* 3C-silicon carbide, substitutional Au on the C site (Au_C), charge +1: HSE06 (remark: rough, as its electronic state depends on the k-points) nearest-neighbor Au–Si distance (3 Si atoms) 2.31 Å, Au–Si distance (4th nearest Si atom) 2.32 Å